{"compound": "orthorhombic HfAuIn", "space_group": "No. 63", "system": "substitutional Zn impurity at the Au site, 1 of 10 replaced", "method": "SOGGA11", "remark": "doubtful: it includes the strain energy of another functional's geometry", "ΔE_sub [eV]": 1.06}
{"compound": "rhombohedral Ti3TaC2N2", "space_group": "No. 166", "system": "substitutional Nb impurity at the Ta site, 1 of 4 replaced", "method": "r2SCAN+SOC", "ΔE_sub [eV]": 0.18}